{"compound": "layered hexagonal AlN held planar, containing substitutional oxygen on 6.25% of anion sites compensated by vacancies on 2.08% of cation sites", "system": "clamped to the wurtzite phase's (0001) plane at +2% biaxial strain, Al47N45O3 cell", "method": "r2SCAN+rVV10", "volume per cation site [Å³]": 18.57, "c/a ratio": 1.352, "mean in-plane stress (positive if tensile) [GPa]": -20.1}